{"formula": "In1 La2 Rh2", "sg": "P4/mbm", "case": "Y on the La site, substitution level 1/12", "xc": "r²SCAN+SOC", "remark": "doubtful: it includes the strain energy of another functional's geometry", "substitutional energy [eV]": 0.0}
{"formula": "Al4 C5 Zr2", "sg": "R-3m", "case": "Fe on the Al site (site 2 of 2), substitution level 1/12", "xc": "r2SCAN meta-GGA", "substitutional energy [eV]": 2.2}
{"formula": "PdAl", "sg": "P213", "case": "Zn substituting for Al, 1 in 16", "xc": "r²SCAN+SOC", "substitutional energy [eV]": 1.0}
{"formula": "Al1 O4 P1", "sg": "Cmcm", "case": "Ge on the P site, substitution level 1/8", "xc": "r²SCAN+D3(BJ)-ATM", "substitutional energy [eV]": 5.1}
{"formula": "Al3 Ca3 Sn2 Zn1", "sg": "P31m", "case": "Sb on the Sn site, substitution level 1/12", "xc": "DFT (PBEsol)", "substitutional energy [eV]": -0.4}
{"formula": "Hg1 S1 Se2 Zn2", "sg": "P3m1", "case": "Ga on the Hg site, substitution level 1/4", "xc": "r2SCAN meta-GGA", "substitutional energy [eV]": -0.2}
{"formula": "Ge1 Li2 Mg1 Te4", "sg": "I-4", "case": "I on the Te site, substitution level 1/16", "xc": "HSE06 hybrid DFT", "substitutional energy [eV]": 0.1}
{"formula": "Cu2 Se3 Si1", "sg": "Cmc21", "case": "Ga on the Si site, substitution level 1/6", "xc": "DFT (PBEsol)", "substitutional energy [eV]": -0.5}
{"formula": "HfCuGaAl", "sg": "Pmmm", "case": "Zn substituting for Ga, 1 in 8", "xc": "N12", "remark": "doubtful: it includes the strain energy of another functional's geometry", "substitutional energy [eV]": 0.8}
{"formula": "Ta2Ru3Co3", "sg": "P-4m2", "case": "Pt substituting for Co (next to 4 Co, 4 Ru and 4 Ta), 1 in 12", "xc": "DFT-LDA", "remark": "doubtful: it includes the strain energy of another functional's geometry", "substitutional energy [eV]": -0.8}
{"formula": "Cu4 Hf3 Si4", "sg": "C2/m", "case": "As on the Si site (3-fold site), substitution level 1/12", "xc": "HSE06 hybrid DFT", "substitutional energy [eV]": 0.3}
{"formula": "Au7 Ni1", "sg": "Fm-3m", "case": "Ag on the Au site (next to 10 Au and 2 Ni), substitution level 1/28", "xc": "PET-MAD-S 1.6 (machine-learned potential)", "substitutional energy [eV]": 0.0}